First-principles data

According to PET-OMat-S (machine-learned potential), a neutral zirconium interstitial in ZrSSe (P63mc) (24-atom cell, from the pure elements) (remark: doubtful: it includes the strain energy of another functional's geometry) has a formation enthalpy of -3.78 eV.
According to GGA-PBE, ordered Ga0.8Al0.2As (R3m) has an average volume per atom of 23.7 Å³ per atom.
According to GGA-PBEsol, a film with its surfaces parallel to the (100) planes of Pd3In (about 8 Å thick ({110} on the underlying tetragonal axes), with Ta for the outermost In) has a WF of 4.78 eV.
At the GGA-PBE level, a film with its surfaces parallel to the (11-20) planes of PtCu (about 10 Å thick ({110} on the underlying cubic axes)) (remark: doubtful) shows a DOS near EF (about ±0.2 eV) of 0.592 states/eV per atom.
At the GGA-PBEsol level, a film with its surfaces parallel to the (100) planes of NaGa4 (about 8 Å thick, with Al for the outermost Ga) shows a WF of 3.86 eV.
At the GGA-PBE level, a tetragonal WO3(100) slab (P4/ncc) (13.2 Å film) shows an EA of 7.59 eV. In experiments on WO3 (P21/c), the electron affinity is 6.4 eV.
At the PBE+D3(BJ) level, a tellurium atom occupying an arsenic lattice site in Al6AsP2Sb3 (Cm) (1 in 4) (remark: doubtful: it includes the strain energy of another functional's geometry) shows an energy of substitution of 0.64 eV.
At the r2SCAN+D3(BJ)-ATM level, TiAgAl2 (P4/mmm) shows a B0 of 121 GPa.
According to GGA-PBE, the (110) surface of zinc-blende AlP (F-43m) (5.8 Å film) has an average nearest-neighbor distance ⟨dNN⟩ of 2.356 Å, a slab thickness between the outermost nuclei of 4.263 Å and a shortest interatomic distance of 2.337 Å.
According to GGA-PBE, a beta-SnF2(001) slab (16.5 Å film) has a VBM depth below vacuum of 5.52 eV.
According to r2SCAN meta-GGA, a LuNi2B2C(100) slab (I4/mmm) (6.9 Å film) (remark: doubtful: it includes the strain energy of another functional's geometry) has an E_surf of 2.50 J/m^2.
According to GGA-PBE, Fe4Pt4Ni3Pd (P1) has a DOS near EF (about ±0.4 eV) of 0.940 states/eV per atom, a degree of spin polarisation around EF of -51.05 %, a highest spin magnetic moment among all atomic sites of 3.006 μ_B and a formation energy referenced to the Cm phases of FePtNi and FePtPd of 5.351 meV/atom.
According to GGA-PBE, WTaCuAl5 (P4/mmm) (remark: doubtful) has a DOS near EF (about ±0.4 eV) of 0.357 states/eV per atom.
At the GGA-PBE level, Zn3CdTe2Se2 (Fmm2) shows a formation energy from the elements of -0.55 eV per atom.
According to GGA-PBEsol, the (111) surface of L12 NbRu3 (Pm-3m) (6.7 Å film) (remark: doubtful: it includes the strain energy of another functional's geometry) has an E_surf of 2.67 J/m^2.
According to Buckingham (force field), a TiO2(001) slab (Pnma) (4.5 Å film) has an E_surf of 0.74 J/m^2. When TiO2 (rutile, P42/mnm) is measured, the mean surface energy is 2.2 J/m² (anhydrous surface).